Calculated properties

Ni4La2GeSb3 (space group P-4m2), arsenic incorporated on the antimony sublattice (4-fold site), 1-in-12 replacement / HSE / N(E) within ~0.4 eV of E_F: 0.389 states/eV per atom